{"formula": "amorphous InGaZnO4", "case": "O atom (of a hydroxyl; neighbours Ga at 1.86 Å (which has 4 O), Zn at 2.04 Å (4 O), Zn at 2.48 Å (5 O); H at 0.985 Å; 0.99 Å from the defect) at interstitial H (charge +1; as a hydroxyl; nearest metals Zn at 2.3 Å, Ga at 2.5 Å, Zn at 2.6 Å, Ga at 2.7 Å and Zn at 3.4 Å)", "xc": "r2SCAN ΔSCF", "remark": "a learned potential made the glass; without the cell's charged background, about 0.2 eV higher per unit of positive charge", "ΔBE(O 1s) relative to the O mean in the defect-free film [eV]": 1.51}